Computed values

low-density amorphous InGaZnO4 (4.75 g/cm³), O atom (bonded to 1 In and 2 Ga; 3.68 Å from the defect) at an O vacancy holding one H (charge -1; as H on metal; the missing O was bonded to 3 In; nearest metals In at 1.6 Å, In at 1.9 Å, In at 2.1 Å, Zn at 3.0 Å and Zn at 3.3 Å) / LAK on r2SCAN geometries (remark: such values missed their lab check; a learned potential made the glass; it may ionize in a larger cell; metals trap two of the electrons, and in HSE06 such forms are almost never as stable as charge +1) / electric quadrupole coupling constant C_Q of the O-17 nucleus: 4.84 MHz